First-principles data

formula & observed & theory & result \\
\hline
α′H-C2S & formation enthalpy = -539 kcal/mol, or -3.339 eV/atom (γ, single crystal, 298 K) & r2SCAN & energy of formation -3.3 eV per atom \\
Dion–Jacobson RbBiNb2O7 & - & HSE06 & calculated band gap 3.9 eV \\